Simulation summary

Task: estimate the LAK on r2SCAN geometries result for an O atom (bonded to 4 In; 2.45 Å from the defect) at interstitial H (charge -1; as H on metal; nearest metals In at 1.8 Å, In at 2.1 Å, In at 2.3 Å, In at 2.8 Å and In at 3.5 Å) in amorphous In-Ga oxide (In:Ga = 3:1) (remark: such values missed their lab check; a learned potential made the glass; usually not the lowest form at this charge; the sign means little, as η is near 1).
Answer: ¹⁷O quadrupole coupling constant (C_Q) 1.40 MHz

Q: What does r2SCAN with semicore states give for an O atom (bonded to 1 Ga and 2 Zn at 1.81 to 1.94 Å) in a-GaZnO (Ga:Zn = 1:2) (quenched sample no. 3, free of defects) (remark: such values missed their lab check; a learned potential made the glass)?
A: The ¹⁷O quadrupole coupling constant (C_Q) is 4.66 MHz.

Task: estimate the HSE06 on r2SCAN geometries result for an O atom (bonded to 2 In and 2 Ga; to 2 In and 1 Ga without the defect; 2.99 Å from the defect) at an O vacancy holding one H (charge -1; as H on metal; the missing O was bonded to 2 In and 2 Zn; nearest metals In at 1.7 Å, Zn at 1.9 Å, In at 2.1 Å, Zn at 2.4 Å and Ga at 3.4 Å) in non-crystalline InGaZnO₄ formed by cooling at 3 kelvin per picosecond (remark: such values missed their lab check; a learned potential made the glass; it may ionize in a larger cell; metals trap two of the electrons, and in HSE06 such forms are almost never as stable as charge +1).
Answer: ¹⁷O quadrupole coupling constant (C_Q) -3.69 MHz

Q: What does HSE06 on r2SCAN geometries give for an O atom (bonded to 2 In and 2 Ga; 3.31 Å from the defect) at an O vacancy with one H 6.8 Å away (charge +1; as H on metal; the missing O was bonded to 2 In, 1 Ga and 1 Zn; the metals nearest to the vacant site are Zn at 1.9 Å, In at 1.9 Å, Ga at 2.3 Å, In at 2.5 Å and In at 3.4 Å) in a-InGaZnO (In:Ga:Zn = 3:2:1) (remark: such values missed their lab check; a learned potential made the glass; includes a lasting rearrangement of the glass)?
A: The ¹⁷O quadrupole coupling constant (C_Q) is 3.09 MHz.

Q: What does HSE06 on r2SCAN geometries give for an O atom (bonded to 2 In and 1 Ga; 3.76 Å from the defect) at interstitial H (charge +1; as a hydroxyl; nearest metals Ga at 2.4 Å, Ga at 2.5 Å, Ga at 2.6 Å, In at 2.8 Å and Ga at 2.8 Å) in a-InGaO (In:Ga = 1:5) (remark: such values missed their lab check; a learned potential made the glass)?
A: The ¹⁷O quadrupole coupling constant (C_Q) is 5.96 MHz.

Task: estimate the LAK on r2SCAN geometries result for an O atom (bonded to 2 Ga and 1 Zn; 2.88 Å from the defect) at an O vacancy with one H 2.5 Å away (charge +1; as H on metal; the missing O was bonded to 3 Ga; the metals nearest to the vacant site are Ga at 1.8 Å, Ga at 2.2 Å, Ga at 2.3 Å, Zn at 2.8 Å and Ga at 3.1 Å) in amorphous In-Ga-Zn oxide (In:Ga:Zn = 1:4:1) (remark: such values missed their lab check; a learned potential made the glass).
Answer: ¹⁷O quadrupole coupling constant (C_Q) 5.25 MHz

Q: What does DFT (r2SCAN) give for an O atom (bonded to 2 Ga and 2 Zn; 2.61 Å from the defect) at an O vacancy holding two H (charge +2; as one H on metal and a hydroxyl; the missing O was bonded to 2 Ga and 2 Zn; nearest metals Zn at 1.5 Å, Ga at 1.9 Å, Zn at 2.2 Å, Ga at 2.3 Å and Ga at 3.3 Å) in amorphous In-Ga-Zn oxide (In:Ga:Zn = 1:3:2) (remark: such values missed their lab check; a learned potential made the glass)?
A: The ¹⁷O quadrupole coupling constant (C_Q) is 1.78 MHz and the electric-field-gradient (EFG) asymmetry η is 0.73.

Q: What does LAK on r2SCAN geometries give for an O atom (bonded to 2 In and 2 Zn; 3.46 Å from the defect) at an O vacancy with one H 3.3 Å away (charge -1; as H on metal; the missing O was bonded to 2 In and 2 Zn; the metals nearest to the vacant site are In at 1.6 Å, Zn at 1.8 Å, Zn at 2.0 Å, Zn at 2.3 Å and Zn at 3.6 Å) in a-InGaZnO (In:Ga:Zn = 5:1:6) (remark: such values missed their lab check; a learned potential made the glass; it may ionize in a larger cell; metals trap two of the electrons, and in HSE06 such forms are almost never as stable as charge +1)?
A: The ¹⁷O quadrupole coupling constant (C_Q) is 3.40 MHz.

Task: estimate the DFT (r2SCAN) result for an O atom (bonded to 3 In; 3.01 Å from the defect) at an O vacancy holding one H (charge -1; as H on metal; the missing O was bonded to 1 In, 2 Ga and 1 Zn; nearest metals Ga at 1.6 Å, Ga at 1.8 Å, Zn at 2.5 Å, In at 2.8 Å and Ga at 3.3 Å) in a-InGaZnO (In:Ga:Zn = 2:3:1) (remark: such values missed their lab check; a learned potential made the glass; metals trap two of the electrons, and in HSE06 such forms are almost never as stable as charge +1).
Answer: ¹⁷O quadrupole coupling constant (C_Q) 5.24 MHz and electric-field-gradient (EFG) asymmetry η 0.20

Task: estimate the DFT (r2SCAN) result for an O atom (bonded to 2 Ga and 1 Zn; 3.72 Å from the defect) at an O vacancy (charge +2; the missing O was bonded to 3 Ga; nearest metals Ga at 1.8 Å, Ga at 2.4 Å, Ga at 2.6 Å, Ga at 2.9 Å and Ga at 3.3 Å) in a-GaZnO (Ga:Zn = 5:1) (remark: such values missed their lab check; a learned potential made the glass; includes a lasting rearrangement of the glass).
Answer: ¹⁷O quadrupole coupling constant (C_Q) 5.24 MHz and electric-field-gradient (EFG) asymmetry η 0.61

Task: estimate the DFT (r2SCAN) result for an O atom (bonded to 2 In, 1 Ga and 1 Zn; 2.79 Å from the defect) at an O vacancy with one H 2.3 Å away (charge -1; as H on metal; the missing O was bonded to 1 In, 1 Ga and 1 Zn; the metals nearest to the vacant site are Ga at 1.6 Å, In at 1.8 Å, Zn at 2.6 Å, Zn at 2.9 Å and Ga at 3.4 Å) in a-InGaZnO (In:Ga:Zn = 2:1:1) (remark: such values missed their lab check; a learned potential made the glass; metals trap two of the electrons, and in HSE06 such forms are almost never as stable as charge +1).
Answer: ¹⁷O quadrupole coupling constant (C_Q) 2.51 MHz and electric-field-gradient (EFG) asymmetry η 0.86

Q: What does LAK on r2SCAN geometries give for an O atom (bonded to 1 In, 1 Ga and 2 Zn; 2.36 Å from the defect) at interstitial H (charge -1; as H on metal; nearest metals Zn at 1.6 Å, Zn at 1.9 Å, Zn at 2.7 Å, Ga at 2.9 Å and Zn at 3.3 Å) in amorphous In-Ga-Zn oxide (In:Ga:Zn = 1:3:6) (remark: such values missed their lab check; a learned potential made the glass; usually not the lowest form at this charge; includes a lasting rearrangement of the glass)?
A: The ¹⁷O quadrupole coupling constant (C_Q) is 3.90 MHz.

Task: estimate the LAK on r2SCAN geometries result for an O atom (bonded to 2 Ga and 1 Zn; 3.97 Å from the defect) at interstitial H (charge -1; as a hydroxyl; nearest metals Ga at 2.4 Å, Ga at 2.5 Å, In at 3.1 Å, Ga at 3.3 Å and Ga at 3.3 Å) in amorphous In-Ga-Zn oxide (In:Ga:Zn = 1:2:1) (remark: such values missed their lab check; a learned potential made the glass; metals trap two of the electrons, and in HSE06 such forms are almost never as stable as charge +1; includes a lasting rearrangement of the glass).
Answer: ¹⁷O quadrupole coupling constant (C_Q) 4.83 MHz

Task: estimate the r2SCAN with semicore states result for an O atom (bonded to 4 In at 2.13 to 2.53 Å) in a-InZnO (In:Zn = 1:2) (quenched sample no. 3, free of defects) (remark: such values missed their lab check; a learned potential made the glass).
Answer: ¹⁷O quadrupole coupling constant (C_Q) 2.33 MHz

Q: What does HSE06 on r2SCAN geometries give for an O atom (bonded to 3 In and 1 Zn; 2.86 Å from the defect) at interstitial H (charge -1; as H on metal; nearest metals In at 1.8 Å, Zn at 2.0 Å, Ga at 2.7 Å, In at 2.8 Å and Zn at 2.9 Å) in a-InGaZnO (In:Ga:Zn = 3:1:2) (remark: such values missed their lab check; a learned potential made the glass; usually not the lowest form at this charge; includes a lasting rearrangement of the glass)?
A: The ¹⁷O quadrupole coupling constant (C_Q) is 1.74 MHz.

Q: What does r2SCAN with semicore states give for an O atom (bonded to 1 Ga and 2 Zn at 1.82 to 1.95 Å) in a-GaZnO (Ga:Zn = 1:5) (quenched sample no. 5, free of defects) (remark: such values missed their lab check; a learned potential made the glass)?
A: The ¹⁷O quadrupole coupling constant (C_Q) is 4.24 MHz.

Q: What does r2SCAN with semicore states give for an O atom (bonded to 1 In, 1 Ga and 1 Zn at 1.83 to 2.18 Å) in a-InGaZnO (In:Ga:Zn = 1:1:2) (quenched sample no. 8, free of defects) (remark: such values missed their lab check; a learned potential made the glass)?
A: The ¹⁷O quadrupole coupling constant (C_Q) is 3.29 MHz.

Task: estimate the r2SCAN with semicore states result for an O atom (bonded to 3 Ga at 1.89 to 1.98 Å) in amorphous In-Ga oxide (In:Ga = 1:1) (defect-free, quenched sample 7) (remark: such values missed their lab check; a learned potential made the glass).
Answer: ¹⁷O quadrupole coupling constant (C_Q) 6.04 MHz

Task: estimate the LAK on r2SCAN geometries result for an O atom (bonded to 4 In; 3.83 Å from the defect) at interstitial H (charge -1; as H on metal; nearest metals In at 1.8 Å, Zn at 2.0 Å, In at 2.6 Å, Ga at 3.0 Å and Ga at 3.2 Å) in a-InGaZnO (In:Ga:Zn = 4:1:1) (remark: such values missed their lab check; a learned potential made the glass; usually not the lowest form at this charge).
Answer: ¹⁷O quadrupole coupling constant (C_Q) -1.81 MHz

Q: What does LAK on r2SCAN geometries give for an O atom (bonded to 4 In at 2.15 to 2.24 Å) in a-InGaZnO (In:Ga:Zn = 10:1:1) (quenched sample no. 7, free of defects) (remark: such values missed their lab check; a learned potential made the glass)?
A: The ¹⁷O quadrupole coupling constant (C_Q) is 1.36 MHz.

Task: estimate the HSE06 on r2SCAN geometries result for an O atom (bonded to 2 In and 2 Zn; 3.91 Å from the defect) at interstitial H (charge -1; as H on metal; nearest metals In at 1.8 Å, Zn at 2.2 Å, Zn at 2.5 Å, In at 2.7 Å and In at 3.0 Å) in amorphous In-Zn oxide (In:Zn = 2:1) (remark: such values missed their lab check; a learned potential made the glass; usually not the lowest form at this charge; includes a lasting rearrangement of the glass; the sign means little, as η is near 1).
Answer: ¹⁷O quadrupole coupling constant (C_Q) -1.17 MHz

Q: What does r2SCAN with semicore states give for an O atom (bonded to 3 In and 1 Zn at 2.09 to 2.14 Å) in a-InZnO (In:Zn = 5:1) (quenched sample no. 3, free of defects) (remark: such values missed their lab check; a learned potential made the glass)?
A: The ¹⁷O quadrupole coupling constant (C_Q) is 1.73 MHz.

Task: estimate the HSE06 on r2SCAN geometries result for an O atom (of a hydroxyl; neighbours Zn at 2.04 Å (which has 4 O), Zn at 2.12 Å (4 O), In at 2.36 Å (5 O); H at 0.974 Å; 0.97 Å from the defect) at interstitial H (charge -1; as a hydroxyl; nearest metals Zn at 2.3 Å, Zn at 2.5 Å, In at 2.8 Å, Zn at 3.3 Å and In at 3.3 Å) in a-InZnO (In:Zn = 1:1) (remark: such values missed their lab check; a learned potential made the glass; it may ionize in a larger cell; metals trap two of the electrons, and in HSE06 such forms are almost never as stable as charge +1).
Answer: ¹⁷O quadrupole coupling constant (C_Q) -5.67 MHz and electric-field-gradient (EFG) asymmetry η 0.86

Task: estimate the DFT (r2SCAN) result for an O atom (bonded to 3 In; 3.14 Å from the defect) at an O vacancy (charge 0; the missing O was bonded to 4 In; nearest metals In at 1.9 Å, In at 2.1 Å, In at 2.3 Å, In at 2.8 Å and In at 3.9 Å) in glassy In₂O₃ (remark: such values missed their lab check; a learned potential made the glass; the structure isn't a minimum in HSE06; it may ionize in a larger cell).
Answer: ¹⁷O quadrupole coupling constant (C_Q) 5.69 MHz and electric-field-gradient (EFG) asymmetry η 0.40